* rock-salt MgO, N–Na complex (NO–NaMg), charge -1, spin 1/2, about C4v symmetry, nucleus: Na with 5 O at 2.19 to 2.22 Å and 1 N at 2.21 Å, part of the defect, 2.21 Å from the atom with the most spin: r²SCAN on HSE06 geometries ²³Na NQCC 1.57 MHz, spin density integrated over the atom's Voronoi cell 0.033 electrons
* zinc-blende GaAs, substitutional Na impurity at the Ga site (NaGa), charge -1, spin 1/2, about C3v symmetry, nucleus: Na with 4 As at 2.65 to 2.68 Å, part of the defect, 2.68 Å from the atom with the most spin: DD-PBE0 on HSE06 geometries ²³Na NQCC 0.79 MHz, spin density integrated over the atom's Voronoi cell 0.060 electrons